Calculated properties

bare Mo(110), surface Mo atom (bonded to 10 Mo, and to Nb and Cl of the adsorbate; 0.1 Å above the adsorbate-free surface's top heavy atom; one of 4 alike) beside reacted NbCl5 (split into Cl2Nb (on Mo) and 3 × Cl (on Mo)), coverage 0.89 per nm² / r²SCAN+rVV10 (remark: other products may be lower) / min. Mo-Mo bond distance: 2.63 Å / longest Mo–Mo bond length: 3.18 Å / distance from surface Mo to the bonded Nb atom of the adsorbate: 2.58 Å / distance from surface Mo to the bonded Cl atom of the adsorbate: 2.62 Å